DFT results

PET-OMAD-S (machine-learned potential) predicts that ordered In0.5Ga0.25Al0.25Sb (Pmm2) (remark: without LO-TO splitting) has a highest phonon wavenumber at q = 0 (without LO–TO splitting) of 296 cm^-1.
PET-MAD-S 1.6 (machine-learned potential) gives Zn2Nb (Fd-3m) (remark: without LO-TO splitting) a highest phonon wavenumber at q = 0 (without LO–TO splitting) of 321 cm^-1.
GGA-PBEsol gives GaSc2YN4 (I4/mmm) (remark: without LO-TO splitting) a highest phonon wavenumber at q = 0 (without LO–TO splitting) of 520 cm^-1.
GGA-PBEsol predicts that OsCa2H6 (Fm-3m) (biaxial ε_∥ = +1%, (110) plane) (remark: without LO-TO splitting) has a highest phonon wavenumber at q = 0 (without LO–TO splitting) of 1929 cm^-1.